Crystal  Case  Theory  Remark  Ground-state charge state in the p-type limit (E_F at the Ge VBM) [e]  Stable charge state with the Fermi level at the conduction band minimum of Ge [e]
regular Ge-Ge bond with added H near the interface of nitrided GeO2 on Ge(001)  at a depth of 1.1 Å in the Ge from interface 2  TASK  one site in one model; shallow levels aren't counted; the passivant doesn't stay bonded at the defect; the defect moves or rebonds away from this site; its depth differs with its charge  1  -1
interstitial hydrogen near the interface between Al2O3 and Ge(001)  Al2O3 on the lower Ge(001) face, interface 2, 7.0 Å into the Ge, bonded to 2 Ge for q = +1, to 1 Ge for q = -1  HISS  one site in one model; shallow levels aren't counted  1  -1